trigonal rubidium cadmium thallium chloride (RbCdTlCl6) (space group P312, trigonal), at the lattice parameters of CsCdTlCl6 by DSH => calculated E_gap 5.83 eV
cubic CrMn2Ni intermetallic (space group Fm-3m, cubic), +1.2% (001) biaxial strain by optPBE-vdW (remark: doubtful; without LO-TO splitting) => top zone-centre optical mode 244 cm^-1
tetragonal CoLuPO (space group P4/nmm, tetragonal), -0.75% (001) biaxial strain by DFT-HSE06 => calculated E_gap 0.00 eV
trigonal yttrium indium copper oxide (YInCu2O4) (space group P-3m1, trigonal), (1,1) superlattice by DFT-PBEsol => Tr(κL)/3 at 300 K 10.15 W/mK, lattice thermal conductivity perpendicular to the c axis at 300 K 10.35 W/mK, lattice thermal conductivity parallel to c (300 K) 9.743 W/mK, orientation-averaged phonon thermal conductivity at 300 K for isotopically pure material 10.23 W/mK